Computed values

Calculations on Zr3NbPd4Ga4 in Cm with r²SCAN yield an average distance between Nb and its 12 nearest neighbours of 2.942 Å and an average distance between Zr and its 12 nearest neighbours of 2.959 Å.